Simulation summary

## Al3Ni2PtCo2 (space group Pmm2)
PBEsol results
lattice constant a: 2.835 Å
lattice constant b: 4.054 Å
lattice constant c: 8.234 Å
density: 8.972 g/cm³
mean distance to the nearest neighbour: 2.431 Å